Computed values

Sc₃Bi₂Se (space group Fddd)
functional: linear response in r2SCAN
dimensionless e-ph coupling constant: 0.28

Heusler ScPd₂In
functional: linear response in r2SCAN
dimensionless e-ph coupling constant: 0.45

YB (space group R-3m)
functional: linear response in r2SCAN
dimensionless e-ph coupling constant: 0.64

C54 TiGe2 (space group Fddd)
functional: linear response in r2SCAN
dimensionless e-ph coupling constant: 0.30